DFT results

rev-vdW-DF2 predicts that ScI₃(ad) → ScI₂(ad) + I(ad) on Al/Sc-terminated Al₃Sc(111) precovered with CH₃ at 8.6 × 10¹⁴ cm⁻² (surface cell area 1.16 nm²) has a Sc-I bond length in the transition state (breaking bond) of 4.36 Å, a ν‡ (magnitude of the imaginary frequency, fixed slab) of 12 cm-1, a net adsorbate charge at the transition state from Bader analysis of -0.03 e and a zero-point energy correction to the forward activation energy of -0.01 eV.